Simulation summary

tetragonal molybdenum cadmium boride Mo6CdB6 (001) in I-4m2
functional: the study of adsorption in HSE06 (starting from r²SCAN's structures)
HSE06 ΔE_ads(O): 1.33 eV

trigonal zinc nickel aluminum fluoride Zn2NiAl2F14 in P-3
functional: r²SCAN+rVV10
V/N: 12 Å³ per atom

triclinic N71SbW4 in P1, ISPIN = 1
functional: HSE06+D3
V/N: 15 Å³ per atom

orthorhombic calcium germanide CaGe in Pnma
functional: r2SCAN
ρ: 3.81 g/cm3
decomposition energy ΔEd (compound minus competing phases): 16 meV per atom
cohesive energy: 3.73 eV per atom
density of states at the Fermi level: 0.31 per eV per atom

tetragonal lithium scandium oxide LiSc3O4 (100) in I4/mmm
functional: r2SCAN
surface energy γ: 1.2 J m-2

monoclinic europium borate (EuBO3) in P2_1/m
functional: r2SCAN
remark: the magnetic order is undecided
maximum local magnetic moment: 6.00 μB
Js: 0.00 T
energetic preference for ferromagnetism over the lowest-lying alternative ordering: -1 meV per magnetic atom

AgSbS in Pnma, Pd on Ag's site
functional: the study of a defect (r²SCAN+rVV10, against HSE06's band edges)
ΔHf of the defect at EF = E_VBM + Eg/2 in its most favorable growth limit: 1.37 eV

tetragonal potassium lutetium gallium sulfide KLuGa2S5 in P-4m2
functional: r²SCAN+rVV10
formation energy: -1.4 eV per atom

monoclinic TaNb2Re3 intermetallic in Pm, (010) surface plane
functional: r2SCAN
surface energy γ: 2.9 J m-2

cubic lead lanthanum oxide Pb2La2O7 in Fd-3m
functional: r²SCAN+rVV10
formation energy: -2.4 eV per atom

tetragonal zinc beryllium selenide ZnBeSe2 in I-42d
functional: the study of doping limits (r²SCAN+rVV10, against HSE06's band edges)
p-type doping limit above the VBM: -0.55 eV
n-type doping limit below the conduction band minimum: 0.87 eV

Nd6CuW2O13Cl5 in P-1
functional: r²SCAN+rVV10
ρ: 7.07 g/cm3
decomposition energy ΔEd (compound minus competing phases): 44 meV per atom